First-principles data

Crystal & Theory & Remark & Result \\
\hline
one Ru atom adsorbed on suspended graphene with an SW(55-77) defect & rev-vdW-DF2 on r2SCAN+rVV10 geometries & not checked against measurements; assumes that the spin changes freely & barrier to pass through the sheet from where it lands 2.95 eV \\
one Mn atom on free-standing monolayer 1T-SnS2 with one S vacancy in the upper face & HSE06+rVV10 on r2SCAN+rVV10 geometries & not checked against measurements; a trap on the path costs more to leave; from below, a trap on the path costs more to leave; assumes that the spin changes freely & barrier to pass through the sheet from where it lands (from above) 1.61 eV; barrier to pass through the sheet from where it lands (from below) 2.01 eV \\
Ir single atom + 2 V_Se (adjacent, both top layer) in free-standing 1H-WSe$_{2}$ monolayer & r2SCAN+rVV10 & not checked against measurements; from below, a trap on the path costs more to leave & barrier to pass through the sheet from where it lands (from above) 3.65 eV; barrier to pass through the sheet from where it lands (from below) 0.10 eV \\
V adatom on free-standing graphene with a divacancy having 4 edge C atoms substituted by O & RPBE on r2SCAN+rVV10 geometries & not checked against measurements; leaving the opening costs more & barrier to pass through the sheet from where it lands 0.12 eV; barrier to pass through the sheet from its deepest site 1.86 eV \\
one Y atom on free-standing monolayer h-BN with a four-atom hole (one N and its three neighbours) whose 6 rim atoms are replaced by O & HSE06+rVV10 on r2SCAN+rVV10 geometries & not checked against measurements; leaving the opening costs more & barrier to pass through the sheet from where it lands 0.28 eV \\
single Al atom on unsupported pristine monolayer hexagonal BN at 2% equibiaxial tensile strain & r2SCAN+rVV10 & not checked against measurements & barrier to pass through the sheet from where it lands 5.56 eV \\
single Nb adatom on a free-standing pristine 1T-SnS$_{2}$ monolayer & HSE06+rVV10 on r2SCAN+rVV10 geometries & not checked against measurements; may not be converged; a trap on the path costs more to leave; assumes that the spin changes freely & barrier to pass through the sheet from where it lands 1.68 eV \\
single W atom on unsupported pristine monolayer hexagonal BN at 6% equibiaxial tensile strain & rev-vdW-DF2 on r2SCAN+rVV10 geometries & not checked against measurements; assumes that the spin changes freely & barrier to pass through the sheet from where it lands 1.48 eV \\
Cu adatom on free-standing graphene with a divacancy having 4 edge C atoms substituted by O & rev-vdW-DF2 on r2SCAN+rVV10 geometries & not checked against measurements & barrier to pass through the sheet from where it lands 0.64 eV \\
Bi (single atom) / free-standing pristine 1L 1H-MoTe$_{2}$ & rev-vdW-DF2 on r2SCAN+rVV10 geometries & not checked against measurements; assumes that the spin changes freely & barrier to pass through the sheet from where it lands 1.85 eV \\
Ta (single atom) / free-standing 1L h-BN with one V_B & HSE06+rVV10 on r2SCAN+rVV10 geometries & not checked against measurements; assumes that the spin changes freely; leaving the opening costs more & barrier to pass through the sheet from where it lands 1.21 eV \\
Br/graphene (single atom, free-standing sheet, C₆-ring vacancy with its 6 edge atoms replaced by O) & HSE06-D3(BJ) on r2SCAN+rVV10 geometries & r2SCAN+rVV10 missed the one such barrier measured; the atom probably desorbs more easily than it passes; partly strain, at r2SCAN+rVV10's lattice constant & barrier to pass through the sheet from where it lands 1.19 eV \\
one F atom on free-standing monolayer h-BN with a single B vacancy & rev-vdW-DF2 on r2SCAN+rVV10 geometries & r2SCAN+rVV10 missed the one such barrier measured; only between two bound sites, not for getting free; leaving the opening costs more; partly strain, at r2SCAN+rVV10's lattice constant & barrier to pass through the sheet from where it lands 0.96 eV \\
Sr adatom on a free-standing 1H-TaS$_{2}$ monolayer with a V_S2 column vacancy (top and bottom S of the same column missing) & RPBE on rev-vdW-DF2 geometries & not checked against measurements & barrier to pass through the sheet from where it lands 3.99 eV \\
single Bi atom adsorbed on a free-standing 1H-MoS$_{2}$ monolayer containing one substitutional Nb at one Mo site & rev-vdW-DF2 on r2SCAN+rVV10 geometries & not checked against measurements; assumes that the spin changes freely & barrier to pass through the sheet from where it lands 7.42 eV \\
single Al atom on freestanding monolayer 1H-MoSe$_{2}$ with one Mo and three adjacent Se atoms removed from the upper face & rev-vdW-DF2 on r2SCAN+rVV10 geometries & not checked against measurements; leaving the opening costs more; this method shows no barrier at that structure & barrier to pass through the sheet from where it lands (from below) -0.03 eV \\